First-principles data

At the r2SCAN level, Pt2Zn3 (C2/m) shows a mean Bader basin volume (Pt) of 19.1 Å³ and a mean Bader basin volume (Zn) of 11.1 Å³.
According to r2SCAN, LaAcNb2O8 (I-4, #82) has a mean Bader basin volume (La) of 17.9 Å³, a mean Bader basin volume (Ac) of 20.3 Å³, a mean Bader basin volume (Nb) of 10.4 Å³ and a mean Bader basin volume (O) of 14.7 Å³.
At the r2SCAN level, Ag6ZnGa8 (R-3, #148) shows a mean Bader basin volume (Ag) of 18.8 Å³, a mean Bader basin volume (Zn) of 16.9 Å³ and a mean Bader basin volume (Ga) of 17.2 Å³.
According to r2SCAN, HfZrRu (I4mm, #107) has a mean Bader basin volume (Hf) of 17.1 Å³, a mean Bader basin volume (Zr) of 16.1 Å³ and a mean Bader basin volume (Ru) of 22.6 Å³.
At the r2SCAN level, TiNiPdPt (I-4m2, #119) shows a mean Bader basin volume (Ti) of 9.1 Å³, a mean Bader basin volume (Ni) of 11.9 Å³, a mean Bader basin volume (Pd) of 15.9 Å³ and a mean Bader basin volume (Pt) of 18.6 Å³.
According to r²SCAN+rVV10, BaAgSb (P63/mmc, #194) has a mean Bader basin volume (Ba) of 28.1 Å³, a mean Bader basin volume (Ag) of 26.4 Å³ and a mean Bader basin volume (Sb) of 38.9 Å³.
At the r²SCAN+rVV10 level, Na2MnTe2 (Ibam) shows a mean Bader basin volume (Na) of 10.6 Å³, a mean Bader basin volume (Mn) of 15.6 Å³ and a mean Bader basin volume (Te) of 53.3 Å³.
At the r²SCAN+rVV10 level, Ca3PbBr6Cl2 (C2/m) shows a mean Bader basin volume (Ca) of 13.8 Å³, a mean Bader basin volume (Pb) of 24.5 Å³, a mean Bader basin volume (Br) of 40.0 Å³ and a mean Bader basin volume (Cl) of 35.6 Å³.